Calculated properties

Q: What does hybrid DFT (HSE06) give for Ir2PtCoGe2Si6 (Pm)?
A: The near-Fermi-level density of states (DOS, window half-width ≈ 0.4 eV) is 0.224 states/eV per atom and the energy of mixing ΔE_mix (reference states: CoIrGeSi3 and PtIrGeSi3, both in space group R3m) is 11.25 meV atom⁻¹.

Task: estimate the r²SCAN+SOC result for Al substituting for Si in Rh3Si (I4/mcm) (1/8 substitution).
Answer: near-Fermi-level density of states (DOS, window half-width ≈ 0.4 eV) 0.827 states/eV per atom

Task: estimate the hybrid DFT (HSE06) result for a neutral Rh-on-Al antisite (site 2 of 3) in MgRh4Al3 (P4/mmm) (32-atom cell).
Answer: near-Fermi-level density of states (DOS, window half-width ≈ 0.4 eV) 0.230 states/eV per atom

Q: What does DFT-PBEsol give for SnPd7Sb2 (Fmmm)?
A: The near-Fermi-level density of states (DOS, window half-width ≈ 0.4 eV) is 0.341 states/eV per atom.

Q: What does DFT-PBEsol give for RuN2 (Pnnm)?
A: The near-Fermi-level density of states (DOS, window half-width ≈ 0.4 eV) is 0.475 states/eV per atom.

Q: What does DFT-PBEsol give for Ni substituting for Co in CoIrLaSi2 (I-4m2) (1/5 substitution)?
A: The near-Fermi-level density of states (DOS, window half-width ≈ 0.4 eV) is 0.603 states/eV per atom.

Task: estimate the DFT-PBEsol result for As substituting for Au in CuAu3 (Pm-3m) (1/24 substitution) (remark: doubtful).
Answer: near-Fermi-level density of states (DOS, window half-width ≈ 0.4 eV) 0.323 states/eV per atom

Task: estimate the SG4 result for the neutral Mo vacancy (site 2 of 2) in ordered TaMoS3.5Te0.5 (P3m1) (36-atom host supercell).
Answer: near-Fermi-level density of states (DOS, window half-width ≈ 0.4 eV) 0.450 states/eV per atom

Q: What does hybrid DFT (HSE06) give for Bi substituting for Y (next to 6 Se) in ordered YSe0.75S0.25 (Pm-3m) (1/16 substitution) (remark: doubtful: the average over energy may be far from the value at the Fermi level itself, and can even change the other way)?
A: The near-Fermi-level density of states (DOS, window half-width ≈ 0.4 eV) is 0.385 states/eV per atom.

Task: estimate the hybrid DFT (HSE06) result for ZnZr5Sb3 (P63/mcm).
Answer: near-Fermi-level density of states (DOS, window half-width ≈ 0.4 eV) 0.381 states/eV per atom

Task: estimate the optB86b-vdW result for Ta3W4Mo (P4/mmm).
Answer: near-Fermi-level density of states (DOS, window half-width ≈ 0.4 eV) 0.543 states/eV per atom

Task: estimate the hybrid DFT (HSE06) result for vanadium substituting for Ta in beta-Ta2N (1/18 substitution).
Answer: near-Fermi-level density of states (DOS, window half-width ≈ 0.4 eV) 0.287 states/eV per atom

Q: What does hybrid DFT (HSE06) give for Ta substituting for Y in Mg2Y (I41/amd) (1 in 8)?
A: The near-Fermi-level density of states (DOS, window half-width ≈ 0.4 eV) is 0.689 states/eV per atom.

Task: estimate the DFT (r2SCAN) result for CsCl-type RuTi.
Answer: near-Fermi-level density of states (DOS, window half-width ≈ 0.4 eV) 0.248 states/eV per atom

Task: estimate the HISS result for a neutral Cu vacancy in Sc4PdCu2Ga (R-3m) (32-atom cell).
Answer: near-Fermi-level density of states (DOS, window half-width ≈ 0.4 eV) 0.504 states/eV per atom

Task: estimate the TM result for F substituting for O (next to 1 Ir) in IrBa2O4 (I4/mmm) (1/20 substitution).
Answer: near-Fermi-level density of states (DOS, window half-width ≈ 0.4 eV) 0.429 states/eV per atom